With r2SCAN+U, we obtain for CuPtF₆ (Cc) a NN Cu–F separation of 1.90 Å and a NN Pt–F separation of 1.92 Å.
Calculations on SrZnGe (P6₃/mmc) with r²SCAN yield a NN Zn–Ge separation of 2.49 Å, a NN Sr–Ge separation of 3.36 Å and a NN Sr–Zn separation of 3.38 Å.
Calculations on Y₂Ni₄ZnGe₃ (P4̄m2) with r²SCAN yield a NN Ni–Ge separation of 2.31 Å, a NN Ni–Zn separation of 2.38 Å and a NN Y–Ni separation of 3.07 Å.
With r²SCAN, we obtain for TbCu4Al8 (I4/mmm) a NN Cu–Al separation of 2.54 Å, a shortest Al–Al distance of 2.65 Å and a NN Tb–Al separation of 3.04 Å.
Calculations on BiGa₂AlSe₆ (C2/c) with r2SCAN+rVV10 yield a NN Ga–Se separation of 2.33 Å, a NN Al–Se separation of 2.40 Å and a NN Bi–Se separation of 2.80 Å.
With r2SCAN+U, we obtain for K₂FeNp₃O₁₂ (P1̄) a NN Np–O separation of 1.91 Å, a NN Fe–O separation of 1.97 Å and a NN K–O separation of 2.77 Å.
Calculations on Mn₄CuZnN₂ (Amm2) with r²SCAN yield a NN Mn–N separation of 1.97 Å, a NN Mn–Cu separation of 2.63 Å and a NN Mn–Zn separation of 2.70 Å.
Calculations on V₅Pd (Cmmm) with r²SCAN yield a shortest V–V distance of 2.47 Å and a NN V–Pd separation of 2.65 Å.